compound	system	theory	remark	activation energy from the adsorbed state [eV]	ΔE‡ relative to separated reactants [eV]	overall Ea (max. rise from any state to a later state, incl. desorption) [eV]
α-cristobalite SiO2(101) at a hydroxyl coverage of 4.9 nm⁻² (one OH per silanol Si)	reaction O-SiH2(NHtBu)* + HCOOH → O-SiH2(O2CH)* + tBuNH2 (co-reactant's ligand exchange; following O-H* + SiH2(NHtBu)2 → O-SiH2(NHtBu)* + tBuNH2; the grafted Si is bonded to one O of the surface), 1.63 nm² cell	HSE06-D3(BJ)//r2SCAN+rVV10	r2SCAN+rVV10 missed its lab check on barriers; a barrierless path may exist; a higher saddle may lie on the way; a lower path may exist; the saddle covers only a later part of the step	0.34	-0.39	0.77